formula  symmetry  case  functional  remark  result
rhombohedral SnMgBr6  R-3  -1.5% biaxial strain in the (0001) plane  PBEsol  without LO-TO splitting  highest Γ-point phonon frequency 228 cm⁻¹
trigonal Bi2Ca2Ba  P-3m1  -  PBEsol  -  hole conductivity effective mass (directional harmonic mean) 0.317 m_0; Voigt–Reuss–Hill shear modulus 15.99 GPa; Young's modulus (Voigt–Reuss–Hill average) 40.61 GPa; c11 51.12 GPa; c12 23.17 GPa
tetragonal NiSc2Mg2  I4/mmm  +2% biaxial strain in the (001) plane  r2SCAN  -  a-axis length 3.270 Å; lattice parameter c 19.13 Å; ρ_calc 3.202 g/cm^3; average nearest-neighbor distance 2.886 Å; minimum distance from Ni to its nearest neighbors 2.746 Å; longest Ni–neighbour distance in the first coordination sphere 2.746 Å
tetragonal In2Mg2Ba  I4/mmm  -  HSE12s  -  volume 30.2 A^3/atom